First-principles data

baddeleyite-type hafnium oxide, complex formed by niobium on the hafnium site and lanthanum on the hafnium site (NbHf–LaHf), charge -1, spin 1/2, about C1 symmetry, nucleus: Hf with 7 O at 2.04 to 2.25 Å, 3.51 Å from the atom with the most spin by PBEsol on HSE06 geometries → site spin magnetisation (Voronoi-cell integration) 0.003 electrons
4H-SiC (P63mc), C on Si's site next to vanadium (V, which isn't a vacancy) on Si's site, 4H polytype, charge 0, spin 1/2, on the quasi-cubic site of Si and the quasi-cubic site of Si, about C1 symmetry, nucleus: C with 3 Si at 1.87 to 1.88 Å and 1 V at 1.99 Å, 1.99 Å from the atom with the most spin by r2SCAN on HSE06 geometries → site spin magnetisation (Voronoi-cell integration) -0.009 electrons